Q: What does rev-vdW-DF2 give for the F in-diffusion saddle point at the (100)-oriented Cu surface (the most weakly bound atom of an adsorbed layer of 5.1 F atoms/nm² (3 per cell), with the others left on the surface, between its most stable site on the surface and that 2.15 to 4.3 Å deep) (remark: the saddle leads to a state with another adatom moved)?
A: The lower frequency of the two F modes orthogonal to the reaction coordinate in a rigid host is 263 cm^-1 and the higher of the two F vibrational frequencies perpendicular to the path (host atoms fixed) is 374 cm^-1.

Task: estimate the rev-vdW-DF2 result for subsurface F_i in Ir(100) (F coverage of 1.7 atoms/nm², most favorable site 2.15 to 4.3 Å beneath the surface) (remark: the real surface reconstructs, unlike this one).
Answer: lowest of three vibrational eigenfrequencies with only the F atom free to move 398 cm^-1, F local vibrational mode (LVM) frequency, middle of three, host frozen 445 cm^-1 and highest of the three vibrational frequencies of F (host atoms fixed) 447 cm^-1